| formula | symmetry | system | theory | result |
|---|---|---|---|---|
| monoclinic In3P2As | Pm | - | PET-OMat-S (machine-learned potential) | compression modulus 54 GPa |
| 1T-TiSe2 | P-3m1 | neutral Ti vacancy, 27-atom cell, Se-rich | PBE+D3(BJ) | formation energy 2.10 eV |